Task: estimate the r2SCANh result for W8Sb16O47Se [#1].
Answer: cell volume per atom 14.6 Å^3/atom

Q: What does DFT-r2SCAN give for Th3HfO8 [#14]?
A: The cell volume per atom is 14.1 Å^3/atom.

Task: estimate the DFT-r2SCAN result for Cs2BaHf2O6 [I4/mmm].
Answer: cell volume per atom 19.0 Å^3/atom

Q: What does r2SCAN+rVV10 give for InGeAsO6 [#102]?
A: The cell volume per atom is 10.2 Å^3/atom.

Q: What does r2SCAN+rVV10 give for K4MgS3 [#2]?
A: The cell volume per atom is 26.9 Å^3/atom.

Q: What does r2SCAN+rVV10 give for Cu2Si2S5 [#36]?
A: The cell volume per atom is 18.7 Å^3/atom.

Task: estimate the DFT-PBEsol result for TmV17B36 [#191].
Answer: cell volume per atom 7.8 Å^3/atom

Q: What does DFT-r2SCAN give for SrHf2N3 [C2/m]?
A: The cell volume per atom is 13.3 Å^3/atom.